DFT results

crystal & space group & case & method & remark & result & measured \\
\hline
Ca$_{2}$Cd$_{3}$ZnO$_{6}$ & C2 & - & r2SCAN meta-GGA & - & computed bandgap 1.5 eV & - \\
ReAlGe & P4/nmm & - & PBEsol on HSE06 bands + spin-orbit coupling & - & orientation-averaged electron mobility at room temperature 198.2 cm²/Vs; basal-plane electron mobility at room temperature 171.3 cm²/Vs; electron mobility parallel to c at room temperature 252.0 cm²/Vs & - \\
PdAgC2 & P63/mmc & - & HSE06 hybrid DFT & - & computed bandgap 0.0 eV & - \\
KGaTe2 & I4/mcm & - & PET-MAD-S 1.6 (machine-learned potential) & - & enthalpy of formation -0.9 eV atom⁻¹ & - \\
CuAu$_{2}$In & P4/mmm & - & GGA-PBEsol & - & average DOS within approximately ±0.2 eV of the Fermi level 0.286 states/eV per atom; Fermi-surface average of v$_{F}$ 11.55 10⁵ m/s; Hill-averaged shear modulus G$_{H}$ 25.48 GPa; E$_{Hill}$ 71.98 GPa; stiffness matrix element C11 171.2 GPa; stiffness matrix element C12 100.8 GPa & - \\
LaAg$_{2}$Si$_{2}$ & Fmmm & - & GGA-PBEsol & - & computed bandgap 0.0 eV & - \\
Sb$_{3}$Al$_{2}$P$_{3}$As$_{2}$ & Imm2 & - & N12 & - & volume 25 Å^3/atom & - \\
ε-Bi$_{2}$O$_{3}$ & - & - & DD-r2SCANH & - & computed minimum vertical band gap 3.879 eV & Bi2O3 (β, tetragonal, P-421c): band gap 2.58 eV \\
CaMgGe & P6$_{3}$mc & - & GGA-PBEsol & - & bulk modulus B$_{0}$ 45 GPa & - \\
ordered Si$_{0.75}$Ge$_{0.25}$ & Fm$\bar{3}$m & - & r2SCAN+rVV10 & - & volume 15 Å^3/atom & - \\
PtNiRu2 & P4/mmm & - & WC & - & average DOS within approximately ±0.4 eV of the Fermi level 1.537 states/eV per atom & - \\
TaNb$_{2}$IrNi$_{2}$ & I4/mmm & - & SevenNet-l3i5 (machine-learned potential) & doubtful: it relaxed to a cell whose proportions differ from the given one's by over 8% & volume 15 Å^3/atom & - \\
Rh5Cd & P4/mmm & +1.2% uniaxial strain along [110] & r2SCAN+rVV10 & - & volume 14 Å^3/atom & - \\
Ba$_{2}$CeRuO$_{6}$ & Fm$\bar{3}$m & - & HSE06 hybrid DFT & - & volume 15 Å^3/atom & - \\
TiMo$_{5}$Al$_{2}$C$_{4}$ & P3m1 & - & GGA-PBEsol & - & bulk modulus B$_{0}$ 222 GPa & - \\
ordered Al$_{0.5}$Ga$_{0.5}$N & P$\bar{4}$m2 & SL with (m, n) = (2, 2) & r2SCAN meta-GGA & - & volume 11 Å^3/atom & - \\
TaRh & Pmma & - & WC & - & volume 16 Å^3/atom & - \\
Ir$_{2}$B$_{3}$ & P6$_{3}$/mmc & - & r2SCAN meta-GGA & - & volume 10 Å^3/atom & - \\
SrAuZn & Imma & on the lattice of SrRhZn & GGA-PBEsol & - & electron-phonon coupling constant λ 0.477; electronic mean free path at room temperature 6.342 nm & - \\
Ta$_{2}$WAl & P4/mmm & - & GGA-PBEsol & without LO-TO splitting & highest phonon wavenumber at q = 0 (without LO–TO splitting) 305 1/cm & - \\
IrPdCuGa & F$\bar{4}$3m & - & r2SCAN meta-GGA & - & softest optical mode frequency at q = 0 (negative if unstable) 147.6 1/cm & - \\
ordered In$_{0.75}$Al$_{0.25}$P & Pm & - & PET-MAD-S 1.6 (machine-learned potential) & without LO-TO splitting & highest phonon wavenumber at q = 0 (without LO–TO splitting) 405 1/cm & - \\
CaInSn$_{4}$ & C2/m & - & r2SCAN meta-GGA & doubtful: it relaxed to a cell whose proportions differ from the given one's by over 8% & volume 28 Å^3/atom & - \\
MgHgMo$_{2}$N$_{4}$ & P$\bar{3}$m1 & - & r2SCAN meta-GGA & - & volume 12 Å^3/atom & - \\